First-principles data

Q: What does r2SCAN meta-GGA give for La4Rh2Zn5 (space group P2/m, no. 10)?
A: The field gradient Vzz (Rh) is 13.6 ×10²¹ V/m² and the field gradient's asymmetry (Rh) is 0.93.

Q: What does r2SCAN meta-GGA give for LaZnGa3 (space group I4mm)?
A: The field gradient Vzz (La) is 4.55 ×10²¹ V/m², the field gradient's asymmetry (La) is 0.00, the quadrupole coupling size (La) is 22.7 MHz, the highest NQR line (La) is 4.86 MHz, the field gradient Vzz (Zn) is -0.37 ×10²¹ V/m² and the field gradient's asymmetry (Zn) is 0.00.

Task: estimate the r2SCAN+rVV10 result for FrLiMgPo2 (space group I-4m2, no. 119).
Answer: field gradient Vzz (Mg) 0.35 ×10²¹ V/m², field gradient's asymmetry (Mg) 0.00, quadrupole coupling size (Mg) 1.67 MHz, highest NQR line (Mg) 0.501 MHz, field gradient Vzz (Po) -23.6 ×10²¹ V/m² and field gradient's asymmetry (Po) 0.75

Q: What does r2SCAN meta-GGA give for Sc3CuAl3Sn2 (space group P-62m, no. 189)?
A: The field gradient Vzz (Sc) is -0.44 ×10²¹ V/m², the field gradient's asymmetry (Sc) is 0.41, the quadrupole coupling size (Sc) is 2.35 MHz, the highest NQR line (Sc) is 0.495 MHz, the field gradient Vzz (Cu) is -1.79 ×10²¹ V/m² and the field gradient's asymmetry (Cu) is 0.00.

Task: estimate the r2SCAN+U+rVV10 result for K2AgFeCl6 (space group P21/c, no. 14).
Answer: field gradient Vzz (K) -0.66 ×10²¹ V/m², field gradient's asymmetry (K) 0.91, quadrupole coupling size (K) 0.961 MHz, highest NQR line (K) 0.542 MHz, field gradient Vzz (Ag) -0.72 ×10²¹ V/m² and field gradient's asymmetry (Ag) 0.50

Task: estimate the r2SCAN meta-GGA result for Mg4P6N12S (space group I-43m, no. 217).
Answer: field gradient Vzz (N) 5.64 ×10²¹ V/m², field gradient's asymmetry (N) 0.63, quadrupole coupling size (N) 2.79 MHz, highest NQR line (N) 2.53 MHz and field gradient Vzz (S) 0.00 ×10²¹ V/m²

Q: What does r2SCAN meta-GGA give for Co5Ni (space group P-62m, no. 189)?
A: The field gradient Vzz (Ni) is -0.46 ×10²¹ V/m², the field gradient's asymmetry (Ni) is 0.00, the quadrupole coupling size (Ni) is 1.81 MHz and the highest NQR line (Ni) is 0.904 MHz.

Task: estimate the r2SCAN meta-GGA result for Y(SeO3)Br (space group Pnma, no. 62).
Answer: field gradient Vzz (Y) -6.62 ×10²¹ V/m², field gradient's asymmetry (Y) 0.26, field gradient Vzz (Se) -35.6 ×10²¹ V/m², field gradient's asymmetry (Se) 0.19, field gradient Vzz (Br) 11.4 ×10²¹ V/m² and field gradient's asymmetry (Br) 0.33

Task: estimate the r2SCAN meta-GGA result for Ti6In2C (space group Fm-3m, no. 225).
Answer: field gradient Vzz (Ti) -6.88 ×10²¹ V/m², field gradient's asymmetry (Ti) 0.00, quadrupole coupling size (Ti) 41.1 MHz, highest NQR line (Ti) 8.81 MHz, field gradient Vzz (In) 0.00 ×10²¹ V/m² and field gradient Vzz (C) 0.00 ×10²¹ V/m²

Q: What does r2SCAN+U give for Cu3CoO6 (space group Cmmm)?
A: The field gradient Vzz (Co) is 7.70 ×10²¹ V/m², the field gradient's asymmetry (Co) is 0.56, the quadrupole coupling size (Co) is 78.2 MHz and the highest NQR line (Co) is 16.2 MHz.

Q: What does r2SCAN+rVV10 give for C12H22CdN4O14 (space group P-1, no. 2)?
A: The field gradient Vzz (Cd) is -8.59 ×10²¹ V/m² and the field gradient's asymmetry (Cd) is 0.63.

Task: estimate the r2SCAN meta-GGA result for Ti2VPd8 (space group C2/m, no. 12).
Answer: field gradient Vzz (Ti) 0.62 ×10²¹ V/m², field gradient's asymmetry (Ti) 0.91, quadrupole coupling size (Ti) 3.70 MHz, highest NQR line (Ti) 0.723 MHz, field gradient Vzz (V) -0.65 ×10²¹ V/m² and field gradient's asymmetry (V) 0.78

Task: estimate the r2SCAN meta-GGA result for HfCuGaGe (space group P4/nmm, no. 129).
Answer: field gradient Vzz (Hf) 1.29 ×10²¹ V/m², field gradient's asymmetry (Hf) 0.00, quadrupole coupling size (Hf) 105 MHz, highest NQR line (Hf) 22.5 MHz, field gradient Vzz (Cu) 0.16 ×10²¹ V/m² and field gradient's asymmetry (Cu) 0.00

Q: What does r2SCAN meta-GGA give for Sr2IrAl3 (space group P63/mmc, no. 194)?
A: The field gradient Vzz (Sr) is 6.29 ×10²¹ V/m², the field gradient's asymmetry (Sr) is 0.00, the quadrupole coupling size (Sr) is 46.4 MHz, the highest NQR line (Sr) is 7.73 MHz, the field gradient Vzz (Al) is -2.76 ×10²¹ V/m² and the field gradient's asymmetry (Al) is 0.37.

Task: estimate the r2SCAN meta-GGA result for CaRuBN (space group P4/nmm).
Answer: field gradient Vzz (N) -2.20 ×10²¹ V/m², field gradient's asymmetry (N) 0.00, quadrupole coupling size (N) 1.09 MHz and highest NQR line (N) 0.816 MHz

Task: estimate the r2SCAN meta-GGA result for Pt9CuAl2 (space group P4/mmm, no. 123).
Answer: field gradient Vzz (Al) -0.10 ×10²¹ V/m², field gradient's asymmetry (Al) 0.00, quadrupole coupling size (Al) 0.366 MHz and highest NQR line (Al) 0.110 MHz